Computed values

monoclinic Ru₂O₅ [C2/c, #15], F-for-O substitution (site 2 of 3), substitution level 1/20 by r²SCAN+D3(BJ) -> density of states N(E) averaged over approximately E_F ± 0.4 eV 0.607 states/eV per atom
rhombohedral Ti₂Pt₃Cu₃ [R32, #155], Pd-for-Pt substitution, substitution level 1/12 by DFT-PBEsol -> substitution energy E_sub 0.4 eV
trigonal Ti₂V₅W₅ [P3m1, #156], neutral Ti vacancy (14-fold site), 36-site supercell by HISS -> density of states N(E) averaged over approximately E_F ± 0.4 eV 0.802 states/eV per atom
Ga3SiSn4Bi4 [Cm] by DFT-HSE06 -> theoretical bandgap energy 0.0 eV
monoclinic La₂NSeF [C2/m, #12] by DFT-PBEsol -> θ_D from elastic constants 268.0 K
chalcopyrite CuAlS₂ [I4̄2d, #122], Ir-for-Al substitution, substitution level 1/8 by DFT-PBEsol -> total spin magnetic moment of the cell 2 Bohr magnetons, maximum site-projected spin moment 0.742 Bohr magnetons
Cs2Po5 [C2/m] by PET-MAD-S 1.6 (machine-learned potential) -> G_VRH 8.02 GPa, Young's modulus E in the Hill approximation 21.08 GPa, isotropic Poisson ratio (VRH) 0.315, longitudinal sound velocity v_l (polycrystalline) 2.084 km s⁻¹, polycrystalline shear wave velocity 1.083 km s⁻¹, θ_D from elastic constants 101.1 K
monoclinic Cs₂TeO₂F₄ [C2/m, #12], (010) surface plane, 6.3-Å-thick slab by DFT-HSE06 -> avg. NN distance r_NN 2.113 Å, slab thickness d between the centres of the outermost atoms 5.056 Å, minimum atomic pair distance r_min 1.800 Å
monoclinic Ti₃NiGe₂Si₂ [Pm, #6], Mo-for-Ti substitution (6-fold site), substitution level 1/12 by DFT-HSE06 -> density of states N(E) averaged over approximately E_F ± 0.4 eV 0.390 states/eV per atom
Ti4Nb3Pt2 [P-3m1] by DFT-r2SCAN -> density of states N(E) averaged over approximately E_F ± 0.4 eV 0.676 states/eV per atom
triclinic Ta₃W₂Mo₂ [P1̄, #2], (100) surface plane, 8.1-Å-thick slab by r²SCAN+rVV10 -> density of states N(E) averaged over approximately E_F ± 0.2 eV 0.757 states/eV per atom
tetragonal Cs₃TaO₄ [I4̄2m, #121], (100) surface plane, 9.2-Å-thick slab by HSE12s -> conduction band minimum below the vacuum level 1.7 eV
tetragonal Nb₅Se₂ [I4/mmm, #139] by HSE06+D3(BJ) -> density of states N(E) averaged over approximately E_F ± 0.2 eV 0.530 states/eV per atom
Sc2PdGa3 [P63/mmc] by SOGGA (remark: doubtful: it includes the strain energy of another functional's geometry) -> enthalpy of formation -0.8 eV per atom
monoclinic CoNi [C2/m, #12], (001) surface plane, 11.3-Å-thick slab by DFT-PBEsol -> avg. NN distance r_NN 2.410 Å, slab thickness d between the centres of the outermost atoms 9.626 Å, minimum atomic pair distance r_min 2.388 Å
Bi4S3Se3 [Pmc21] by DFT-HSE06 -> theoretical bandgap energy 1.6 eV
rhombohedral Zr₂TiMoC₄ [R3m, #160], B-for-C substitution (next to 3 Mo and 3 Zr), substitution level 1/16 by DFT-PBEsol -> substitution energy E_sub 0.1 eV
Cr3Si-type Nb₃Si, Au-for-Si substitution, substitution level 1/8 by MACE-MPA-0 (machine-learned potential) -> substitution energy E_sub 1.2 eV
orthorhombic FeB₄ [Pnnm, #58], (010) surface plane, 10.5-Å-thick slab by DFT (LDA) -> density of states N(E) averaged over approximately E_F ± 0.2 eV 0.311 states/eV per atom
orthorhombic MoP₂ [Cmc2₁, #36] by HSE12 -> density of states N(E) averaged over approximately E_F ± 0.4 eV 0.104 states/eV per atom
tetragonal Zr₂MoGe₂ [P4/mbm, #127] by PBEsol+DMFT -> largest paramagnetic-state d-shell local moment at long times 0.082 Bohr magnetons, largest equal-time local magnetic moment of any d shell 1.745 Bohr magnetons, m*/m_band 1.067
orthorhombic MgCdZnTe₃ [Imm2, #44] by DFT (LDA) -> theoretical bandgap energy 1.2 eV
orthorhombic Cs₂TeOF₄ [Cmcm, #63], neutral O interstitial, 32-site supercell by DFT-HSE06 -> theoretical largest gap near E_F 5.337 eV, theoretical energy of the lowest unoccupied state relative to the highest occupied state 5.337 eV
monoclinic KAuCdS₂ [P2/c, #13], (010) surface plane, 21.4-Å-thick slab by DFT-HSE06 -> conduction band minimum below the vacuum level 2.5 eV